Calculations on NiCu$_2$AuSn$_2$ (I4mm) with PET-OMat-S (machine-learned potential) yield a lowest optical phonon at the zone centre (negative if imaginary) of 63.02 cm⁻¹. With MACE-MPA-0 (machine-learned potential), we obtain for chromium niobate (CrNbO$_4$) (Cmmm) a lowest optical phonon at the zone centre (negative if imaginary) of -82.92 cm⁻¹. Calculations on SnGeBi$_2$Te$_5$ (Cm) with PET-MAD-S 1.6 (machine-learned potential) yield a lowest optical phonon at the zone centre (negative if imaginary) of -95.30 cm⁻¹. With PET-OMat-S+D3(BJ) (machine-learned potential), we obtain for zincblende indium(III) arsenide (+1.5% strain along the [111] axis, no transverse cell relaxation) a lowest optical phonon at the zone centre (negative if imaginary) of 203.2 cm⁻¹. Calculations on CSi5 (I-4m2) with GFN1-xTB (tight binding) yield a lowest optical phonon at the zone centre (negative if imaginary) of 130.5 cm⁻¹. Calculations on Rh6PbGe (P-6m2) with SevenNet-0 (machine-learned potential) yield a lowest optical phonon at the zone centre (negative if imaginary) of -56.92 cm⁻¹. Calculations on CoFeB (Ima2) with PET-OMat-S (machine-learned potential) yield a lowest optical phonon at the zone centre (negative if imaginary) of 158.9 cm⁻¹. With PET-OMat-S (machine-learned potential), we obtain for a sheet of SnSb2Te4 (-0.8% biaxial strain in its plane) a lowest optical phonon at the zone centre (negative if imaginary) of 29.94 cm⁻¹. With PBEsol, we obtain for MoSiC$_2$ (P6$_3$mc) a lowest optical phonon at the zone centre (negative if imaginary) of 76.08 cm⁻¹. Calculations on cassiterite (stannic oxide) (uniaxially strained by -1.5% along [100]) with PBE yield a lowest optical phonon at the zone centre (negative if imaginary) of 116.9 cm⁻¹. Calculations on ordered Mg$_{0.6}$Zn$_{0.4}$O (R-3m) with PBE yield a lowest optical phonon at the zone centre (negative if imaginary) of 91.71 cm⁻¹. With PET-OMAD-S (machine-learned potential), we obtain for Re2Pb (I4/mmm) a lowest optical phonon at the zone centre (negative if imaginary) of 44.24 cm⁻¹. Calculations on ordered In$_{0.5}$Ga$_{0.5}$S (P4/mmm) with PET-MAD-S 1.6 (machine-learned potential) yield a lowest optical phonon at the zone centre (negative if imaginary) of -61.60 cm⁻¹. Calculations on cubic rubidium sulphide with LAK yield a lowest optical phonon at the zone centre (negative if imaginary) of 84.16 cm⁻¹. Calculations on MgHgZn2Te4 (P-4m2) (-2.25% uniaxial strain along [100]) with PET-OMat-S (machine-learned potential) yield a lowest optical phonon at the zone centre (negative if imaginary) of 28.48 cm⁻¹. With SevenNet-0 (machine-learned potential), we obtain for ordered Sc$_{0.5}$In$_{0.5}$N (R-3m) a lowest optical phonon at the zone centre (negative if imaginary) of 138.2 cm⁻¹. With PBE, we obtain for TaNbC2 (P-6m2) a lowest optical phonon at the zone centre (negative if imaginary) of 201.5 cm⁻¹. Calculations on HfNiSi (F-43m) (-1.5% equibiaxial strain in (001)) with PBEsol yield a lowest optical phonon at the zone centre (negative if imaginary) of 249.3 cm⁻¹. As measured, unstrained AlN (P63mc) has an electronic permittivity of 4.6. Calculations on wurtzite AlN (P63mc) (-1.6% uniaxial strain along [11-20]) with PBEsol yield a lowest optical phonon at the zone centre (negative if imaginary) of 230.2 cm⁻¹ and a mean electronic relative permittivity of 4.553. Calculations on Ti$_2$CoNi$_3$Si$_6$ (Amm2) with PBE yield a lowest optical phonon at the zone centre (negative if imaginary) of 94.95 cm⁻¹. Calculations on TaRu$_2$Ag (Fm-3m) with PBE yield a lowest optical phonon at the zone centre (negative if imaginary) of 128.9 cm⁻¹. With SevenNet-0 (machine-learned potential), we obtain for In$_2$AlAsSb$_2$ (Imm2) a lowest optical phonon at the zone centre (negative if imaginary) of 44.91 cm⁻¹. Calculations on cubic K3Sb (Fm-3m) with r2SCAN yield a lowest optical phonon at the zone centre (negative if imaginary) of 62.24 cm⁻¹. Calculations on arsenic selenide (As$_2$Se$_3$) (C2/m) (+2% equibiaxial strain in (100)) with PET-OMat-S+D3(BJ) (machine-learned potential) yield a lowest optical phonon at the zone centre (negative if imaginary) of 55.73 cm⁻¹.